Simulation summary

Calculations on CaMgW2O8 [I-4] with LDA (remark: doubtful: the cell and its end members may not have kept one structure) yield a mixing enthalpy with respect to I41/a CaWO₄ and I41/a MgWO₄ of 16.74 meV atom⁻¹.